1T-HfS2 in P-3m1, sheet, 1 layer by PBE+D3(BJ) → harmonic average of the effective mass of holes over crystal directions 0.254 m₀
AlGa2InO6 in Cm by DFT-PBE → harmonic average of the effective mass of holes over crystal directions 3.013 m₀, excess enthalpy over a mechanical mixture of Cm InGa3O6 and Cm InAl3O6 4.823 meV atom⁻¹
AgCl4Cu3 in P-43m by revPBE → harmonic average of the effective mass of holes over crystal directions 1.238 m₀, G_H 3.97 GPa, modulus of elasticity (Hill average) 11.55 GPa, max. Γ phonon freq. (computed cell) 212.4 cm-1, excess enthalpy over a mechanical mixture of F-43m CuCl and F-43m AgCl 9.251 meV atom⁻¹, polycrystalline Poisson's ratio ν (Hill average) 0.454
Cl6PbTi in R3, 2D form, 2 layers thick by DFT (LDA) → harmonic average of the effective mass of holes over crystal directions 1.569 m₀
AlGaO3 in R32 by DFT-PBE → harmonic average of the effective mass of holes over crystal directions 1.570 m₀
BiTeI in P63mc, sheet, 4 layers by r2SCAN+D3(BJ) → harmonic average of the effective mass of holes over crystal directions 0.956 m₀
ordered Sb2Se1.5Te1.5 in Pm by r2SCAN+D3(BJ) → harmonic average of the effective mass of holes over crystal directions 0.669 m₀
ordered Hg0.5Mg0.5Se in P3m1 by PBE+D3(BJ) → harmonic average of the effective mass of holes over crystal directions 0.131 m₀
Sn2S3Se in Cm, sheet, 4 layers by PBE+D3(BJ) (remark: doubtful: the cell may not be fully relaxed) → harmonic average of the effective mass of holes over crystal directions 0.474 m₀
Sb4Ga2Se6Te3 in Cm, sheet, 1 layer by PBE+D3(BJ) → harmonic average of the effective mass of holes over crystal directions 0.525 m₀
AsFMo in R3m by PBE+D3(BJ) (remark: doubtful) → harmonic average of the effective mass of holes over crystal directions 1.782 m₀
BGaP2 in Pmc21 by DFT-PBE (remark: doubtful: the gap is so narrow that the bands may be inverted) → harmonic average of the effective mass of holes over crystal directions 0.320 m₀